Computed values

[r2SCAN] monoclinic LaZnHfAs3 (P2_1/m), -1.2% [001] uniaxial strain: maximum first-shell bond length around lanthanum = 3.153 Å, mean strain normal to the load axis = 0.370 %
[r2SCAN] monoclinic La2Mo2C3 (C2/m), +1.5% equibiaxial strain in (100): maximum first-shell bond length around lanthanum = 2.791 Å, relative change in the (100) interplanar spacing = -1.329 %
[PBEsol] LaCoO3 (Imma), at 3 GPa: maximum first-shell bond length around lanthanum = 2.485 Å, volume change = -1.528 %
[r2SCAN] monoclinic La3Cu2Sn4 (C2/m), +2% equibiaxial strain in (100): maximum first-shell bond length around lanthanum = 3.606 Å, relative change in the (100) interplanar spacing = -1.553 %
[r2SCAN] monoclinic La2Ni2O5 (C2/c), pressure: 4 GPa (remark: doubtful: two programs disagree under PBEsol): maximum first-shell bond length around lanthanum = 2.927 Å
[r2SCAN] triclinic La4Pd3Rh (P-1), +1% equibiaxial strain in (001): maximum first-shell bond length around lanthanum = 3.296 Å, relative change in the (001) interplanar spacing = -1.261 %
[r2SCAN] monoclinic La2FeAlO6 (C2/m), +1% equibiaxial strain in (001): maximum first-shell bond length around lanthanum = 2.548 Å, relative change in the (001) interplanar spacing = -0.652 %
[HSE06] monoclinic Sr2LaTaO6 (C2/m), -2% equibiaxial strain in (001): maximum first-shell bond length around lanthanum = 2.392 Å, relative change in the (001) interplanar spacing = 1.998 %